Simulation summary

Task: estimate the rev-vdW-DF2 result for on Ir(111), the step Ir(cyclo-CH2CHCHCHCHCH)(a) → Ir(a) + cyclo-CH2CHCHCHCHCH(a).
Answer: dTS(Ir-C), breaking bond 2.31 Å, transition-state imaginary-mode wavenumber with immobile slab atoms, sign dropped 51 cm⁻¹, net adsorbate charge at the transition state from Bader analysis -0.18 e and zero-point energy correction to the forward activation energy -0.07 eV